Simulation summary

Compound & Space group & Case & Theory & Remark & Result \\
\hline
Heusler TiFe$_{2}$Ga & - & ε$_{biax}$ = +0.75% in the (001) plane & r2SCAN & doubtful & density 7.142 g/cm³; mean distance to the nearest neighbour 2.590 Å; shortest distance from Ti to its first shell of neighbours 2.590 Å; longest distance from Ti to its first shell of neighbours 2.590 Å; strain normal to the (001) plane 5.345 % \\
Au3 In4 Sn1 & #99 & - & MACE-MPA-0 (machine-learned potential) & doubtful: it relaxed to a cell whose proportions differ from the given one's by over 8% & volume 23 Å³/atom \\
In1 O4 Sc1 Zn1 & #160 & +2% biaxial (0001) strain at constant perpendicular cell length & PBEsol & - & energy relative to the unstrained cell 10.86 meV/atom; mean in-plane stress, positive in tension 7.334 GPa \\
Ir3RuTe8 & R-3 & - & SevenNet-0 (machine-learned potential) & - & elastic constant C44 35.48 GPa; Poisson's ratio (Hill average) 0.366; longitudinal speed of sound in a polycrystal 4.078 km/s; transverse speed of sound in a polycrystal 1.872 km/s; elastic Debye temperature 220.6 K \\
Fe1 P2 Pd1 Zr4 & #6 & - & PET-OMat-S (machine-learned potential) & without LO-TO splitting & top optical phonon 334 cm-1 \\
Ni7 Si1 & #187 & - & HISS & doubtful: the cell isn't fully relaxed & density of states within about 0.2 eV of the Fermi level 0.258 states/eV per atom; spin polarisation near the Fermi level -32.86 %; largest spin moment on one atom 1.062 μB \\
Ag2CdSnSe3Te & Amm2 & - & HSE06 & doubtful: it includes the strain energy of another functional's geometry & energy of formation -0.4 eV/atom \\
Al3 As7 Ga4 & #146 & at 4 GPa & LAK & doubtful: the result may owe much to the strain of another method's geometry & hole mass (harmonic mean over directions) 0.230 m_e \\
Ce3 La3 Mg1 Sn1 & #115 & ε$_{biax}$ = +2% in the (110) plane & PBEsol & - & lattice constant a 4.888 Å; lattice constant c 9.778 Å; density 6.969 g/cm³; mean distance to the nearest neighbour 3.404 Å; shortest distance from Ce to its first shell of neighbours 3.404 Å; longest distance from Ce to its first shell of neighbours 3.509 Å \\
Al1 Ga2 Ni6 & #12 & - & WC & - & density of states within about 0.2 eV of the Fermi level 0.793 states/eV per atom \\
RuAl2Mo2C5 & R3m & - & LAK & - & density of states within about 0.2 eV of the Fermi level 0.623 states/eV per atom \\
Cu2 Hg1 Se2 Si1 Te2 & #39 & - & HSE06 & doubtful: it includes the strain energy of another functional's geometry & energy of formation -0.3 eV/atom \\